GGA-PBEsol gives BaIrAs2 in R-3m an orientationally averaged ρλ figure of merit of 16.90 10⁻¹⁶ Ω m², a ρλ figure of merit for basal-plane transport of 14.08 10⁻¹⁶ Ω m², a ρ × λ parallel to the c axis of 28.15 10⁻¹⁶ Ω m², a VRH Poisson's ratio of 0.287, a polycrystalline P-wave velocity of 4.025 km/s and a polycrystalline shear wave velocity of 2.202 km/s. GGA-PBEsol gives Lu₂SbTe in R3m, rhombohedral an orientationally averaged ρλ figure of merit of 21.58 10⁻¹⁶ Ω m², a ρλ figure of merit for basal-plane transport of 17.04 10⁻¹⁶ Ω m², a ρ × λ parallel to the c axis of 46.22 10⁻¹⁶ Ω m², a VRH Poisson's ratio of 0.269, a polycrystalline P-wave velocity of 3.560 km/s and a polycrystalline shear wave velocity of 2.001 km/s. GGA-PBEsol gives WAu₂Ag in P4/mmm, tetragonal an orientationally averaged ρλ figure of merit of 9.567 10⁻¹⁶ Ω m², a ρλ figure of merit for basal-plane transport of 7.897 10⁻¹⁶ Ω m², a ρ × λ parallel to the c axis of 16.58 10⁻¹⁶ Ω m², a VRH Poisson's ratio of 0.373, a polycrystalline P-wave velocity of 3.854 km/s and a polycrystalline shear wave velocity of 1.736 km/s. GGA-PBEsol predicts that Ca₂LaCu in P4mm, tetragonal has an orientationally averaged ρλ figure of merit of 17.54 10⁻¹⁶ Ω m², a ρλ figure of merit for basal-plane transport of 17.17 10⁻¹⁶ Ω m², a ρ × λ parallel to the c axis of 18.34 10⁻¹⁶ Ω m², a VRH Poisson's ratio of 0.263, a polycrystalline P-wave velocity of 3.528 km/s and a polycrystalline shear wave velocity of 2.001 km/s. GGA-PBEsol predicts that Sc₂AuAg in P4/mmm, tetragonal has an orientationally averaged ρλ figure of merit of 9.844 10⁻¹⁶ Ω m², a ρλ figure of merit for basal-plane transport of 9.804 10⁻¹⁶ Ω m², a ρ × λ parallel to the c axis of 9.924 10⁻¹⁶ Ω m², a VRH Poisson's ratio of 0.335, a polycrystalline P-wave velocity of 4.247 km/s and a polycrystalline shear wave velocity of 2.116 km/s. GGA-PBEsol gives ZrTiZn in I4mm an orientationally averaged ρλ figure of merit of 9.923 10⁻¹⁶ Ω m², a ρλ figure of merit for basal-plane transport of 8.882 10⁻¹⁶ Ω m², a ρ × λ parallel to the c axis of 12.96 10⁻¹⁶ Ω m², a VRH Poisson's ratio of 0.339, a polycrystalline P-wave velocity of 5.104 km/s and a polycrystalline shear wave velocity of 2.519 km/s. GGA-PBEsol gives TaRhAu₂ in P4/mmm, tetragonal an orientationally averaged ρλ figure of merit of 9.245 10⁻¹⁶ Ω m², a ρλ figure of merit for basal-plane transport of 9.864 10⁻¹⁶ Ω m², a ρ × λ parallel to the c axis of 8.216 10⁻¹⁶ Ω m², a VRH Poisson's ratio of 0.393, a polycrystalline P-wave velocity of 4.142 km/s and a polycrystalline shear wave velocity of 1.740 km/s. GGA-PBEsol gives AgCuZnAl in P4mm, tetragonal an orientationally averaged ρλ figure of merit of 11.53 10⁻¹⁶ Ω m², a ρλ figure of merit for basal-plane transport of 10.63 10⁻¹⁶ Ω m², a ρ × λ parallel to the c axis of 13.85 10⁻¹⁶ Ω m², a VRH Poisson's ratio of 0.362, a polycrystalline P-wave velocity of 4.710 km/s and a polycrystalline shear wave velocity of 2.189 km/s. GGA-PBEsol predicts that LaPdGa in P6̄m2, hexagonal has an orientationally averaged ρλ figure of merit of 11.49 10⁻¹⁶ Ω m², a ρλ figure of merit for basal-plane transport of 11.37 10⁻¹⁶ Ω m², a ρ × λ parallel to the c axis of 11.76 10⁻¹⁶ Ω m², a VRH Poisson's ratio of 0.408, a polycrystalline P-wave velocity of 3.550 km/s and a polycrystalline shear wave velocity of 1.397 km/s. GGA-PBEsol predicts that Rh₂CuAl in P4/mmm, tetragonal has an orientationally averaged ρλ figure of merit of 7.855 10⁻¹⁶ Ω m², a ρλ figure of merit for basal-plane transport of 8.292 10⁻¹⁶ Ω m², a ρ × λ parallel to the c axis of 7.104 10⁻¹⁶ Ω m², a VRH Poisson's ratio of 0.321, a polycrystalline P-wave velocity of 5.913 km/s and a polycrystalline shear wave velocity of 3.038 km/s. GGA-PBEsol gives PdCu₂In in P4/mmm, tetragonal an orientationally averaged ρλ figure of merit of 8.819 10⁻¹⁶ Ω m², a ρλ figure of merit for basal-plane transport of 8.620 10⁻¹⁶ Ω m², a ρ × λ parallel to the c axis of 9.246 10⁻¹⁶ Ω m², a VRH Poisson's ratio of 0.355, a polycrystalline P-wave velocity of 4.568 km/s and a polycrystalline shear wave velocity of 2.165 km/s. GGA-PBEsol predicts that NbRh2Pd in P4/mmm has an orientationally averaged ρλ figure of merit of 9.629 10⁻¹⁶ Ω m², a ρλ figure of merit for basal-plane transport of 9.108 10⁻¹⁶ Ω m², a ρ × λ parallel to the c axis of 10.87 10⁻¹⁶ Ω m², a VRH Poisson's ratio of 0.284, a polycrystalline P-wave velocity of 6.154 km/s and a polycrystalline shear wave velocity of 3.381 km/s. GGA-PBEsol gives MgScNi in I4mm, tetragonal an orientationally averaged ρλ figure of merit of 12.16 10⁻¹⁶ Ω m², a ρλ figure of merit for basal-plane transport of 14.03 10⁻¹⁶ Ω m², a ρ × λ parallel to the c axis of 9.591 10⁻¹⁶ Ω m², a VRH Poisson's ratio of 0.272, a polycrystalline P-wave velocity of 5.320 km/s and a polycrystalline shear wave velocity of 2.978 km/s. GGA-PBEsol predicts that Pt₂CuAl in I4/mmm, tetragonal has an orientationally averaged ρλ figure of merit of 10.76 10⁻¹⁶ Ω m², a ρλ figure of merit for basal-plane transport of 13.83 10⁻¹⁶ Ω m², a ρ × λ parallel to the c axis of 7.446 10⁻¹⁶ Ω m², a VRH Poisson's ratio of 0.335, a polycrystalline P-wave velocity of 4.751 km/s and a polycrystalline shear wave velocity of 2.369 km/s. GGA-PBEsol gives Ti₂MoSb in P4/mmm, tetragonal an orientationally averaged ρλ figure of merit of 10.57 10⁻¹⁶ Ω m², a ρλ figure of merit for basal-plane transport of 11.53 10⁻¹⁶ Ω m², a ρ × λ parallel to the c axis of 9.072 10⁻¹⁶ Ω m², a VRH Poisson's ratio of 0.312, a polycrystalline P-wave velocity of 5.656 km/s and a polycrystalline shear wave velocity of 2.959 km/s. GGA-PBEsol predicts that SrZnIn₂Sn in I4mm, tetragonal (remark: doubtful) has an orientationally averaged ρλ figure of merit of 28.26 10⁻¹⁶ Ω m², a ρλ figure of merit for basal-plane transport of 23.49 10⁻¹⁶ Ω m² and a ρ × λ parallel to the c axis of 47.54 10⁻¹⁶ Ω m².